First-principles data

We ran DFT-r2SCAN on a neutral Al-on-Sr antisite in SrCaAuAl (Amm2) (24-atom cell) and found that its mean outward shift of the defect site's first shell of neighbours is -0.321 Å and its largest shift of a host atom is 0.994 Å.
When the WC-type RuB(11-20) surface (slab thickness = 5.7 Å) is calculated with WC (remark: doubtful: it includes the strain energy of another functional's geometry), the surface energy is 3.37 J/m².